A Br atom (bonded to H, and to Zr of the surface) of intact adsorbed HBr on ZrO2(-111) (monoclinic, hydroxylated, bridging OH at 4.5 nm⁻²) (coverage 0.75 per nm²) was studied in r2SCAN ΔSCF on r2SCAN+rVV10 geometries (remark: not checked against measurements; at best metastable, as a reacted form is lower), where its chemical shift ΔE_b of the bromine 3d5/2 binding energy relative to bromine bonded to hydrogen in HBr vapour equals -0.97 eV, its initial-state term of ΔE_B(Br 3d5/2) relative to Br attached to H in HBr gas equals 0.62 eV and its final-state term of ΔBE(Br 3d5/2) vs. gas-phase HBr (reference Br bonded to H) equals -1.59 eV.